First-principles data

CH3NHCH2* dissociation to CH3NHCH* + H* at the (0001) surface of cobalt by harmonic transition-state theory on optB88-vdW//rev-vdW-DF2 (remark: the same calculation in rev-vdW-DF2 missed its lab check on barriers) -> log10 of the forward rate coefficient in s⁻¹ at 200 °C 8.4, log10 of the forward rate coefficient in s⁻¹ at 300 °C 9.2, log10 of the forward rate coefficient in s⁻¹ at 400 °C 9.8, log10 of the reverse reaction rate per site in s⁻¹ at unit coverages and 300 °C 8.2
the reaction CH3CH2CH2C* → CH3CH2CHC* + H* on Ru/Si-terminated CsCl-type RuSi(110) by harmonic transition-state theory on optB88-vdW//rev-vdW-DF2 (remark: the same calculation in rev-vdW-DF2 missed its lab check on barriers) -> log10 of the forward rate coefficient in s⁻¹ at 200 °C 9.6, log10 of the forward rate coefficient in s⁻¹ at 300 °C 10.1, log10 of the forward rate coefficient in s⁻¹ at 400 °C 10.5, log10 of the reverse reaction rate per site in s⁻¹ at unit coverages and 300 °C 8.9
the reaction NHNH* → NHN* + H* on Ru(0001) by harmonic transition-state theory on r2SCAN+rVV10//rev-vdW-DF2 (remark: the same calculation in rev-vdW-DF2 missed its lab check on barriers) -> log10 of the forward rate coefficient in s⁻¹ at 200 °C 3.6, log10 of the forward rate coefficient in s⁻¹ at 300 °C 5.3, log10 of the forward rate coefficient in s⁻¹ at 400 °C 6.6, log10 of the reverse reaction rate per site in s⁻¹ at unit coverages and 300 °C 1.9, log10 of the reactive uptake coefficient per gas-surface collision at T = 300 °C 0.0
SiH2F2(ads) → SiHF2(ads) + H(ads) on NiSi(111) with mixed Ni/Si termination by harmonic transition-state theory on r2SCAN+rVV10//rev-vdW-DF2 (remark: the same calculation in rev-vdW-DF2 missed its lab check on barriers) -> log10 of the forward rate coefficient in s⁻¹ at 200 °C 10.1, log10 of the forward rate coefficient in s⁻¹ at 300 °C 10.3, log10 of the forward rate coefficient in s⁻¹ at 400 °C 10.5, log10 of the reverse reaction rate per site in s⁻¹ at unit coverages and 300 °C -0.6, log10 of the reactive uptake coefficient per gas-surface collision at T = 300 °C -2.4
cleavage of adsorbed Si2Cl6 into adsorbed SiCl2SiCl3 and one Cl adatom on the Si-terminated (021) face of TiSi2 in the C49 structure (lattice constants ordered a < c < b) by harmonic transition-state theory on rev-vdW-DF2 (remark: this method missed its lab check on barriers) -> log10 of the forward rate coefficient in s⁻¹ at 200 °C 8.0, log10 of the forward rate coefficient in s⁻¹ at 300 °C 8.8, log10 of the forward rate coefficient in s⁻¹ at 400 °C 9.3, log10 of the reverse reaction rate per site in s⁻¹ at unit coverages and 300 °C -1.7, log10 of the reactive uptake coefficient per gas-surface collision at T = 300 °C -4.5
elementary step CH2CHCC* → CHCHCC* + H* on β-Mo2N(001) (Mo/N termination) by harmonic transition-state theory on RPBE//rev-vdW-DF2 (remark: the program warned about an electronic state) -> log10 of the forward rate coefficient in s⁻¹ at 200 °C 7.0, log10 of the forward rate coefficient in s⁻¹ at 300 °C 8.1, log10 of the forward rate coefficient in s⁻¹ at 400 °C 8.8
CH3NC(CH3)N* dissociation to CH3C(N)NCH2* + H* at the (111) surface of copper by harmonic transition-state theory on optB88-vdW//rev-vdW-DF2 (remark: the same calculation in rev-vdW-DF2 missed its lab check on barriers) -> log10 of the forward rate coefficient in s⁻¹ at 200 °C 0.3, log10 of the forward rate coefficient in s⁻¹ at 300 °C 2.4, log10 of the forward rate coefficient in s⁻¹ at 400 °C 3.9, log10 of the reverse reaction rate per site in s⁻¹ at unit coverages and 300 °C 8.7
reaction Rh(EtCp)(cod)* → Rh(cod)* + (EtCp)* on Rh(211), cod: 1,5-cyclooctadiene by harmonic transition-state theory on RPBE//rev-vdW-DF2 (remark: the barrier may be far too high, as the path may not begin at the reactant's lowest pose; the reactant is unbound in this method, so this means little) -> log10 of the forward rate coefficient in s⁻¹ at 200 °C 9.4, log10 of the forward rate coefficient in s⁻¹ at 300 °C 10.1, log10 of the forward rate coefficient in s⁻¹ at 400 °C 10.6
scission of TiI* into Ti* and I* on a TiN(100) surface exposing both N and Ti by harmonic transition-state theory on optB88-vdW//rev-vdW-DF2 (remark: the same calculation in rev-vdW-DF2 missed its lab check on barriers) -> log10 of the forward rate coefficient in s⁻¹ at 200 °C 2.8, log10 of the forward rate coefficient in s⁻¹ at 300 °C 4.4, log10 of the forward rate coefficient in s⁻¹ at 400 °C 5.5, log10 of the reverse reaction rate per site in s⁻¹ at unit coverages and 300 °C 12.7
the reaction CH3CH2CH3* → CH3CH2CH2* + H* on Si-terminated hexagonal MoSi2(10-11) by harmonic transition-state theory on rev-vdW-DF2 (remark: this method missed its lab check on barriers) -> log10 of the forward rate coefficient in s⁻¹ at 200 °C -2.4, log10 of the forward rate coefficient in s⁻¹ at 300 °C 0.0, log10 of the forward rate coefficient in s⁻¹ at 400 °C 1.7, log10 of the reverse reaction rate per site in s⁻¹ at unit coverages and 300 °C -1.5, log10 of the reactive uptake coefficient per gas-surface collision at T = 300 °C -12.3
reaction AlH2* + NiCl2* → AlH2Cl* + NiCl* on the Al/Ni-terminated NiAl(110) surface by harmonic transition-state theory on RPBE//rev-vdW-DF2 (remark: the saddle is only one stage's, and another may be higher; DFT didn't follow the whole path) -> log10 of the forward rate constant in s⁻¹ at 200 °C, per site at unit coverages 10.3, log10 of the forward rate constant in s⁻¹ at 300 °C, per site at unit coverages 10.7, log10 of the forward rate constant in s⁻¹ at 400 °C, per site at unit coverages 10.9, log10 of the reverse reaction rate per site in s⁻¹ at unit coverages and 300 °C 7.4
decomposition of surface-bound Al(C2H5)Cl2 to surface-bound AlCl2 and C2H5 on aluminum-terminated Al3Ta(110) by harmonic transition-state theory on r2SCAN+rVV10//rev-vdW-DF2 (remark: the same calculation in rev-vdW-DF2 missed its lab check on barriers; the saddle is mainly another motion than the bond's breaking) -> log10 of the forward rate coefficient in s⁻¹ at 200 °C 4.7, log10 of the forward rate coefficient in s⁻¹ at 300 °C 6.1, log10 of the forward rate coefficient in s⁻¹ at 400 °C 7.0, log10 of the reverse reaction rate per site in s⁻¹ at unit coverages and 300 °C 11.2, log10 of the reactive uptake coefficient per gas-surface collision at T = 300 °C 0.0
the reaction Si(CH3)3(OH)* → Si(CH3)3* + OH* on Mo(110) by harmonic transition-state theory on rev-vdW-DF2 (remark: this method missed its lab check on barriers) -> log10 of the forward rate coefficient in s⁻¹ at 200 °C 5.9, log10 of the forward rate coefficient in s⁻¹ at 300 °C 6.7, log10 of the forward rate coefficient in s⁻¹ at 400 °C 7.3, log10 of the reverse reaction rate per site in s⁻¹ at unit coverages and 300 °C 1.5, log10 of the reactive uptake coefficient per gas-surface collision at T = 300 °C -1.5
the reaction AlH(CH3)2Br* → AlH(CH3)Br* + CH3* on Al-terminated Al3Ti(110) by harmonic transition-state theory on r2SCAN+rVV10//rev-vdW-DF2 (remark: the same calculation in rev-vdW-DF2 missed its lab check on barriers; the saddle is mainly another motion than the bond's breaking) -> log10 of the forward rate coefficient in s⁻¹ at 200 °C 9.7, log10 of the forward rate coefficient in s⁻¹ at 300 °C 10.2, log10 of the forward rate coefficient in s⁻¹ at 400 °C 10.6, log10 of the reverse reaction rate per site in s⁻¹ at unit coverages and 300 °C 9.0
the reaction CN* → C* + N* on Al/Sc-terminated Al3Sc(111) by harmonic transition-state theory on RPBE//rev-vdW-DF2 (remark: the surface itself rearranges) -> log10 of the forward rate coefficient in s⁻¹ at 200 °C 4.1, log10 of the forward rate coefficient in s⁻¹ at 300 °C 5.7, log10 of the forward rate coefficient in s⁻¹ at 400 °C 6.8
the reaction SiCl2CH2CHCH2* → SiClCH2CHCH2* + Cl* on Si-terminated IrSi(011) (axes b < a < c) by harmonic transition-state theory on optB88-vdW//rev-vdW-DF2 (remark: the same calculation in rev-vdW-DF2 missed its lab check on barriers; no saddle was found on the path) -> log10 of the forward rate coefficient in s⁻¹ at 200 °C 11.9, log10 of the forward rate coefficient in s⁻¹ at 300 °C 12.2, log10 of the forward rate coefficient in s⁻¹ at 400 °C 12.4, log10 of the reverse reaction rate per site in s⁻¹ at unit coverages and 300 °C 8.8
the reaction Pt(CH3)2(cod)* → Pt(CH3)(cod)* + CH3* on Si-terminated PtSi(011) (axes b < a < c), cod: 1,5-cyclooctadiene by harmonic transition-state theory on r2SCAN+rVV10//rev-vdW-DF2 (remark: the same calculation in rev-vdW-DF2 missed its lab check on barriers; it probably has a faster way to split; DFT didn't follow the whole path) -> log10 of the forward rate coefficient in s⁻¹ at 200 °C 8.1, log10 of the forward rate coefficient in s⁻¹ at 300 °C 8.9, log10 of the forward rate coefficient in s⁻¹ at 400 °C 9.5, log10 of the reverse reaction rate per site in s⁻¹ at unit coverages and 300 °C -5.5, log10 of the reactive uptake coefficient per gas-surface collision at T = 300 °C 0.0
the reaction CH3C(CH2)(CH3)N* → CH3C(CH2)CH3* + N* on Si-terminated TaSi2(10-12) by harmonic transition-state theory on r2SCAN+rVV10//rev-vdW-DF2 (remark: the same calculation in rev-vdW-DF2 missed its lab check on barriers; the surface itself rearranges; the barrier may be far too high, as the path may not begin at the reactant's lowest pose) -> log10 of the forward rate coefficient in s⁻¹ at 200 °C 4.7, log10 of the forward rate coefficient in s⁻¹ at 300 °C 6.3, log10 of the forward rate coefficient in s⁻¹ at 400 °C 7.5, log10 of the reverse reaction rate per site in s⁻¹ at unit coverages and 300 °C 7.8
elementary step CH3Cl* + * → CH3* + Cl* on Mo3Si(110) with Si termination by harmonic transition-state theory on optB88-vdW//rev-vdW-DF2 (remark: the same calculation in rev-vdW-DF2 missed its lab check on barriers) -> log10 of the forward rate coefficient in s⁻¹ at 200 °C 3.3, log10 of the forward rate coefficient in s⁻¹ at 300 °C 4.9, log10 of the forward rate coefficient in s⁻¹ at 400 °C 6.1, log10 of the reverse reaction rate per site in s⁻¹ at unit coverages and 300 °C -6.5, log10 of the reactive uptake coefficient per gas-surface collision at T = 300 °C -5.9
reaction Al(CH3CH(CH2)CH3)Cl* → Al(CH3CH(CH2)CH3)* + Cl* on Al-terminated θ-CuAl2(001) by harmonic transition-state theory on r2SCAN+rVV10//rev-vdW-DF2 (remark: the same calculation in rev-vdW-DF2 missed its lab check on barriers) -> log10 of the forward rate coefficient in s⁻¹ at 200 °C 8.4, log10 of the forward rate coefficient in s⁻¹ at 300 °C 9.2, log10 of the forward rate coefficient in s⁻¹ at 400 °C 9.8, log10 of the reverse reaction rate per site in s⁻¹ at unit coverages and 300 °C 10.6
the reaction H2O* → OH* + H* on Si-terminated CoSi2(111) precovered with 16.1 Si per nm², 1.12 nm² cell by harmonic transition-state theory on RPBE//rev-vdW-DF2 -> log10 of the forward rate coefficient in s⁻¹ at 200 °C 6.6, log10 of the forward rate coefficient in s⁻¹ at 300 °C 7.2, log10 of the forward rate coefficient in s⁻¹ at 400 °C 7.7, log10 of the reverse reaction rate per site in s⁻¹ at unit coverages and 300 °C -1.4, log10 of the reactive uptake coefficient per gas-surface collision at T = 300 °C -7.2
CH3C(CH2)NCCHN_ad → CH2C(CH2)NCCHN_ad + H_ad on δ-Ni2Si (100) (Ni-terminated, axes b < a < c) by harmonic transition-state theory on optB88-vdW//rev-vdW-DF2 (remark: the same calculation in rev-vdW-DF2 missed its lab check on barriers) -> log10 of the forward rate coefficient in s⁻¹ at 200 °C 5.1, log10 of the forward rate coefficient in s⁻¹ at 300 °C 6.4, log10 of the forward rate coefficient in s⁻¹ at 400 °C 7.3, log10 of the reverse reaction rate per site in s⁻¹ at unit coverages and 300 °C 8.4
ligand detachment step [Al(CH3CH(CH2)CH3)(Me-amd)]_ad → [Al(CH3CH(CH2)CH3)]_ad + [Me-amd]_ad on the Al/Co-terminated CoAl(110) slab, Me-amd: N,N'-dimethylacetamidinate by harmonic transition-state theory on r2SCAN+rVV10//rev-vdW-DF2 (remark: the same calculation in rev-vdW-DF2 missed its lab check on barriers; the slab's lower magnetic state isn't used) -> log10 of the forward rate coefficient in s⁻¹ at 200 °C 9.8, log10 of the forward rate coefficient in s⁻¹ at 300 °C 10.1, log10 of the forward rate coefficient in s⁻¹ at 400 °C 10.3, log10 of the reverse reaction rate per site in s⁻¹ at unit coverages and 300 °C 8.2
the reaction C2H6* → 2 CH3* on N-terminated ε-TaN(10-11) by harmonic transition-state theory on r2SCAN+rVV10//rev-vdW-DF2 (remark: the same calculation in rev-vdW-DF2 missed its lab check on barriers) -> log10 of the forward rate coefficient in s⁻¹ at 200 °C -5.6, log10 of the forward rate coefficient in s⁻¹ at 300 °C -2.5, log10 of the forward rate coefficient in s⁻¹ at 400 °C -0.2, log10 of the reverse reaction rate per site in s⁻¹ at unit coverages and 300 °C -12.2, log10 of the reactive uptake coefficient per gas-surface collision at T = 300 °C -12.0
reaction Ni(CH2CHCH2)(Cp)* + H* → Ni(CH2CHCH2)* + CpH* on Si-terminated NiSi2(111) by harmonic transition-state theory on optB88-vdW//rev-vdW-DF2 (remark: the same calculation in rev-vdW-DF2 missed its lab check on barriers; the path may rise further; only an estimate, as no saddle converged) -> log10 of the forward rate constant in s⁻¹ at 200 °C, per site at unit coverages 4.6, log10 of the forward rate constant in s⁻¹ at 300 °C, per site at unit coverages 6.2, log10 of the forward rate constant in s⁻¹ at 400 °C, per site at unit coverages 7.4, log10 of the reverse reaction rate per site in s⁻¹ at unit coverages and 300 °C -5.0